At the revPBE level, Heusler Zn₂CuAu (No. 225) shows a lowest zone-centre optic mode frequency (negative when imaginary) of 113.8 cm^-1.

At the DFT-LDA level, ReMo₂NbS₈ (No. 156) (remark: doubtful: it includes the strain energy of another functional's geometry) shows a formation energy of -0.97 eV atom⁻¹.

According to DFT-LDA, Nb₃Ru₂N₅ (No. 166) has a DOS within ~0.2 eV of EF of 0.342 states/eV per atom.

According to DFT-LDA, Tl₂Sc₃Mg₃ (No. 38) has a DOS within ~0.2 eV of EF of 0.766 states/eV per atom.

According to SevenNet-l3i5 (machine-learned potential), Zn₂CdO₃ (No. 5) has a V/N of 13.8 A^3/atom.

At the PBE+D3(BJ) level, InAuI₄ (No. 166) shows a computed energy gap of 0.00 eV.

At the RPBE level, cubic Cs3Sb (Fm-3m) (+2.4% uniaxial strain along [110], other dimensions held) shows a CBM effective mass of 0.20 mₑ.

According to PBE+U, layered perovskite dipotassium nickel tetrafluoride (+3% shear strain between [100] and [001]) has a net magnetization of 0.00 μB per atom.

At the DFT (PBE) level, GaInZn₄O₇ (No. 194) (-1.2% biaxial strain in the (0001) plane) shows a V/N of 12.2 A^3/atom.

According to MACE-MPA-0 (machine-learned potential), Al₃ScO₆ (No. 8) has a V/N of 9.9 A^3/atom.

At the DFT (PBEsol) level, caesium iodide (No. 225) (-3% biaxial strain in the (001) plane) shows a hole eff. mass (directional harmonic avg.) of 0.977 mₑ, a strain-induced change in total energy of 10.15 meV per atom and a ⟨σ∥⟩ (tension positive) of -1.042 GPa.

At the DFT (PBEsol) level, GaInPSb (No. 156) (+1.2% biaxial strain in the (0001) plane) shows a V/N of 27.4 A^3/atom.

At the DFT (PBEsol) level, SnZnPt₆ (No. 123) (-2.4% uniaxial strain along [001]) shows a DOS within ~0.2 eV of EF of 0.705 states/eV per atom, a strain-induced change in total energy of 3.999 meV per atom and an applied uniaxial stress (σ > 0 for tension) of -3.277 GPa.

At the DFT (r2SCAN) level, AgPdRb₂F₆ (No. 139) (-3% uniaxial strain along [001], other dimensions held) shows a computed energy gap of 0.00 eV.

According to PET-OMat-S (machine-learned potential), Al₃CuAg (No. 156) has a V/N of 16.5 A^3/atom.

According to DFT (PBEsol), a 2D sheet of WTaS₄ (+0.75% uniaxial strain in its plane, at right angles to a shortest lattice vector) has a vacuum work function of 5.88 eV.